Calculated properties

Task: estimate the r2SCAN+rVV10 result for H5BNCl (Cmc2_1, No. 36).
Answer: Cl 3p PDOS per atom integrated over occupied states 5.4 and occupied Cl 3p band centre relative to the VBM -1.77 eV